DFT results

C₄Cd₂GaInSc₂ (space group I4̄2m, no. 121) / PBEsol0 (remark: doubtful: it includes the strain energy of another functional's geometry) / energy of mixing from ScCdInC2 and ScCdGaC2 in the P-4m2 structure -4.881 meV/atom